Simulation summary

## BaCaTi2O6 (barium calcium titanium oxide) [Imm2], +1% equibiaxial strain in (001)
DFT (PBEsol) results
directionally averaged hole effective mass (harmonic mean): 1.377 mₑ
strain energy per atom: 2.432 meV per atom
average in-plane stress (σxx + σyy)/2 (tensile > 0): 3.401 GPa

## WVSe2Te2 [P-6m2]
rev-vdW-DF2 results
total magnetic moment per atom: 0.13 μB/atom

## Co6TaGeSi [P-6], collinear AFM, moments changing sign from one (0001) plane to the next
DFT-LDA results
remark: doubtful: it includes the strain energy of another functional's geometry
energy difference ΔE relative to the calculation started from ferromagnetic (FM) order: -1.71 meV per Co atom

## matlockite PbFCl, under an applied pressure of 2 GPa
DFT (PBEsol) results
lattice constant a: 4.028 Å
lattice parameter c: 7.091 Å
ρ_calc: 7.552 g/cm3
average distance from each atom to its closest neighbor: 2.679 Å
minimum first-shell coordination distance d_min of Cl: 3.028 Å
maximum first-shell bond length around chlorine: 3.516 Å
experiment: PbFCl (tetragonal, P4/nmm) at ambient pressure: density 7.05 g/cm³ (298 K); PbFCl (matlockite, P4/nmm) at ambient pressure: a = 4.11, c = 7.233 Å

## GaLuO3 (gallium lutetium oxide) [R32]
MACE-MPA-0+D3(BJ) (machine-learned potential) results
B0: 185 GPa

## PdAuAg6In4 [Cm]
PET-OMat-S (machine-learned potential) results
Voigt–Reuss–Hill shear modulus: 19.21 GPa
VRH Young's modulus: 53.31 GPa
Poisson's ratio from the Hill-averaged bulk and shear moduli: 0.388
aggregate compressional wave velocity VP: 3.204 km s⁻¹
polycrystalline transverse sound velocity: 1.372 km s⁻¹
ΘD (elastic): 172.7 K

## CdIn2Se2Te2 [C2]
SevenNet-l3i5 (machine-learned potential) results
remark: without LO-TO splitting
highest-frequency Γ mode without LO–TO splitting: 181 1/cm

## marcasite-type iron diselenide
DFT (PBEsol) results
directionally averaged hole effective mass (harmonic mean): 0.644 mₑ